crystal, symmetry, method, remark, total magnetic moment per atom [μ_B/atom]
trigonal BaNi9, "P-3, #147", r2SCAN, the magnetic order is undecided, 0.64
tetragonal Sr3Lu2Fe2Nb2As2N6S, "I4/mmm, #139", r2SCAN, -, 0.00
Cu3AlAs2, I-42d, r2SCAN+rVV10, -, 0.00
rhombohedral Rh2ZrS5, "R-3c, #167", r2SCAN+rVV10, -, 0.00
triclinic SrPrEuNbO6, "P-1, #2", r2SCAN, 4f moments left out, 0.00
tetragonal MgTe, "I4_1md, #109", r2SCAN+rVV10, -, 0.00
Mn3S4, Cmmm, r2SCAN+rVV10, -, 0.00
GdIBr, R3m, r2SCAN+rVV10, the magnetic order is undecided, 2.67
rhombohedral CuZrSbO5, "R3m, #160", r2SCAN+rVV10, the magnetic order is undecided, 0.04
InAl3O6, R-3, r2SCAN, -, 0.00
Hg2MnF6, Pca21, r2SCAN+U+rVV10, the magnetic order is undecided, 0.00
tetragonal ZrRh4In3, "I4/mmm, #139", r2SCAN, -, 0.00
monoclinic In7Si, "P2_1/m, #11", PBEsol, -, 0.00
rhombohedral La8Ti5ReO24, "R-3, #148", r2SCAN+U, -, 0.00
monoclinic Mo8O21, "C2, #5", r2SCAN+U, -, 0.00
triclinic Ti10TaW2MoN14, "P1, #1", r2SCAN, -, 0.00
tetragonal RbTi2As2, "I4/mmm, #139", r2SCAN, -, 0.00
orthorhombic YBiIrSe5, "Pmc2_1, #26", r2SCAN+rVV10, -, 0.00
orthorhombic ZnRh2SnO6, "Pca2_1, #29", r2SCAN+rVV10, -, 0.00
Fe3H, I4/mmm, r2SCAN, -, 1.94
TbY7H16, Fm-3m, r2SCAN, 4f moments left out, 0.00
monoclinic NaBaCr2F9, "P2_1/c, #14", r2SCAN+U, the magnetic order is undecided, 0.00
tetragonal Co3Ni, "I4/mmm, #139", r2SCAN, -, 1.55
Sb2F5, Cmmm, r2SCAN+rVV10, -, 0.00